First-principles data

the gas-phase oxidative addition PtCl2(CO) + HBr → PtHBrCl2(CO); ωB97X-D3(BJ); d(Br–H) of the broken bond in the product 2.79 Å; Mayer bond order between the formerly bonded Br and H atoms in the product 0.06; product Pt-Br bond length (bond formed by the reaction) 2.42 Å; Pt-Br Mayer BO (bond formed, product) 0.77; product Pt-H bond length (bond formed by the reaction) 1.51 Å; Pt-H Mayer BO (bond formed, product) 0.89